Simulation summary

| formula | case | functional | remark | result |
|---|---|---|---|---|
| TaN(100) (cubic, clean, distorted) | Cl atom (in Cl4MoO; bonded to Mo, and to Ta of the surface; one of 3 alike) of reacted MoOCl4 (split into Cl4Mo (on N and Ta) and O (on Ta)), coverage 0.65 per nm² | r2SCAN+rVV10 | the thin slab distorts; the surface is metastable, as it has a lower form; other products may be lower | bond length Cl-Mo 2.47 Å; bond length Cl-Ta (to the surface) 2.40 Å; height above the adsorbate-free surface's top heavy atom 1.9 Å |
| bare Ag(111) | Cl atom (in ClMoO2; bonded to Mo) of the adsorbed product of the step MoO2Cl2 → MoO2Cl* + Cl*, coverage 0.87 per nm² | r2SCAN+rVV10 | the product may have lower forms | bond length Cl-Mo 2.25 Å; height above the adsorbate-free surface's top heavy atom 3.7 Å |